Computed values

MgSc2Zn (P4/mmm), neutral Sc-on-Zn antisite, 32-atom cell by DFT-HSE06 → density of states within about 0.4 eV of the Fermi energy 0.719 states/eV per atom
bcc Au by DFT-HSE06 → density of states within about 0.4 eV of the Fermi energy 0.242 states/eV per atom
YAu2Ga2 (I4/mmm) by DFT-HSE06 → density of states within about 0.4 eV of the Fermi energy 0.389 states/eV per atom
Ir5GaAl4 (P4/mmm), neutral Ir-on-Al antisite (site 2 of 2), 40-atom cell by DFT-HSE06 → density of states within about 0.4 eV of the Fermi energy 0.270 states/eV per atom